Simulation summary

DFT (r2SCAN) predicts that a neutral La-site vacancy (VLa) in LaMgSb2 in P4/nmm (64-site supercell) has a mean outward shift of the defect site's first shell of neighbours of -0.011 Å and a largest shift of a host atom of 0.106 Å. r2SCAN+D3(BJ)-ATM predicts that AgBaPdZn(11-20) in R3m (9.0-Å-thick slab) has a surface energy of 0.86 J/m2. PET-OMAD-S (machine-learned potential) gives CdPbSn2Te4 in Cmmm a volume of 30.4 Å³/atom. hybrid DFT (HSE06) predicts that Cd2PbSe4Zn(010) in Cm (8.5-Å-thick slab) has an electron affinity of 3.51 eV.